DFT results

With BEEF-vdW on rev-vdW-DF2 geometries, we obtain for an ordered monolayer of the alkyne C20H38 (R-C≡CH → RCC* + ½ H2, R = octadecyl) on clean W(110) (3.54 molecules/nm², 1 per cell) (remark: not checked against measurements) a SAM formation energy per molecule vs the unfunctionalized surface and gas-phase precursor (negative if exothermic) of -4.67 eV and a substrate workfunction (WF) before SAM deposition of 5.05 eV.

With r2SCAN+rVV10 on rev-vdW-DF2 geometries, we obtain for an ordered monolayer of the phosphonic acid C2H7O3P (R-PO(OH)2 → RPO3H* + H*, R = ethyl, H* on a surface anion) on (-111) face of bare monoclinic ZrO2 (4.51 molecules/nm², 2 per cell) (remark: not checked against measurements; a proton has passed between the heads, so the equation gives their average form) a SAM formation energy per molecule vs the unfunctionalized surface and gas-phase precursor (negative if exothermic) of -3.01 eV.

Calculations on an ordered monolayer of the carboxylic acid C5H10O2 (R-COOH → RCOO* + ½ H2, R = butyl) on clean Mo(110) (4.77 molecules/nm², 1 per cell) with r2SCAN+rVV10 on rev-vdW-DF2 geometries (remark: not checked against measurements; a carboxylate has bent over, and binds through its carbon too) yield a SAM formation energy per molecule vs the unfunctionalized surface and gas-phase precursor (negative if exothermic) of -2.70 eV.

With optB88-vdW on rev-vdW-DF2 geometries, we obtain for an ordered monolayer of the thiol C2H6S (R-SH → RS* + H*, R = ethyl, H* on a surface anion) on bare anatase TiO2(101) (3.45 molecules per nm², 2 per cell) (remark: not checked against measurements; protons moved, so the layer isn't quite the equation's product) a SAM formation energy per molecule vs the unfunctionalized surface and gas-phase precursor (negative if exothermic) of -1.05 eV.

Calculations on an ordered monolayer of the carboxylic acid C13H26O2 (R-COOH → RCOO* + ½ H2, R = dodecyl) on bare Cu(100) (3.94 molecules per nm², 1 per cell) with BEEF-vdW on rev-vdW-DF2 geometries (remark: not checked against measurements) yield a SAM formation energy per molecule vs the unfunctionalized surface and gas-phase precursor (negative if exothermic) of -1.33 eV and a substrate workfunction (WF) before SAM deposition of 4.73 eV.

With BEEF-vdW on rev-vdW-DF2 geometries, we obtain for an ordered monolayer of the aminosilane C10H17NSi (O-H* + R-SiMe2(NMe2) → O-SiMe2R* + HNMe2, R = phenyl) on hydroxylated α-Al2O3(0001), with 15.3 bridging OH per nm² (2.04 molecules per nm², 2 per cell) (remark: not checked against measurements) a SAM formation energy per molecule vs the unfunctionalized surface and gas-phase precursor (negative if exothermic) of -0.35 eV.

With optB88-vdW on rev-vdW-DF2 geometries, we obtain for an ordered monolayer of the thiol C10H5F17S (R-SH → RS* + H*, R = 1H,1H,2H,2H-perfluorodecyl, H* on a surface anion) on clean Cu2O(111) surface (3.23 molecules/nm², 1 per cell) (remark: not checked against measurements; a non-stoichiometric surface may be more stable; includes a rearrangement of the surface) a SAM formation energy per molecule vs the unfunctionalized surface and gas-phase precursor (negative if exothermic) of -2.96 eV.

With r2SCAN+rVV10 on rev-vdW-DF2 geometries, we obtain for an ordered monolayer of the amine C18H39N (R-NH2 → RNH2*, R = octadecyl) on bare TiN(100) (4.48 molecules per nm², 2 per cell) (remark: not checked against measurements) a SAM formation energy per molecule vs the unfunctionalized surface and gas-phase precursor (negative if exothermic) of -2.40 eV and a substrate workfunction (WF) before SAM deposition of 2.78 eV.

With BEEF-vdW on rev-vdW-DF2 geometries, we obtain for an ordered monolayer of the thiol C12H26S (R-SH → RS* + ½ H2, R = dodecyl) on clean Ru(0001) (5.29 molecules/nm², 1 per cell) (remark: not checked against measurements) a SAM formation energy per molecule vs the unfunctionalized surface and gas-phase precursor (negative if exothermic) of -2.62 eV and a substrate workfunction (WF) before SAM deposition of 5.23 eV.

With rev-vdW-DF2, we obtain for an ordered monolayer of the alcohol C8H18O (R-OH → RO* + ½ H2, R = octyl) on clean Co(0001) (3.81 molecules/nm², 1 per cell) (remark: not checked against measurements) a SAM formation energy per molecule vs the unfunctionalized surface and gas-phase precursor (negative if exothermic) of -1.45 eV, an areal reaction energy ΔE/A (uncoated surface and gas as reference, ΔE < 0 favorable) of -5.5 eV/nm² and a substrate workfunction (WF) before SAM deposition of 5.22 eV.

With BEEF-vdW on rev-vdW-DF2 geometries, we obtain for an ordered monolayer of the carboxylic acid C13H26O2 (R-COOH → RCOO* + H*, R = dodecyl, H* on a surface anion) on (-111) face of bare monoclinic HfO2 (2.29 molecules/nm², 1 per cell) (remark: not checked against measurements) a SAM formation energy per molecule vs the unfunctionalized surface and gas-phase precursor (negative if exothermic) of -2.85 eV.

With BEEF-vdW on rev-vdW-DF2 geometries, we obtain for an ordered monolayer of the thiol C8H18S (R-SH → RS* + ½ H2, R = octyl) on clean Rh(111) (4.02 molecules/nm², 1 per cell) (remark: not checked against measurements) a SAM formation energy per molecule vs the unfunctionalized surface and gas-phase precursor (negative if exothermic) of -2.02 eV and a substrate workfunction (WF) before SAM deposition of 5.35 eV.

With optB88-vdW on rev-vdW-DF2 geometries, we obtain for an ordered monolayer of the phosphonic acid C18H39O3P (R-PO(OH)2 → RPO3H* + ½ H2, R = octadecyl) on clean Ag(111) (4.63 molecules/nm², 1 per cell) (remark: not checked against measurements) a SAM formation energy per molecule vs the unfunctionalized surface and gas-phase precursor (negative if exothermic) of -3.28 eV.

With r2SCAN+rVV10 on rev-vdW-DF2 geometries, we obtain for an ordered monolayer of the thiol C11H24OS (R-SH → RS* + H*, R = 11-hydroxyundecyl, H* on a surface anion) on (001) face of bare monoclinic WO3 (3.69 molecules/nm², 2 per cell) (remark: not checked against measurements; protons moved, so the layer isn't quite the equation's product) a SAM formation energy per molecule vs the unfunctionalized surface and gas-phase precursor (negative if exothermic) of -1.99 eV.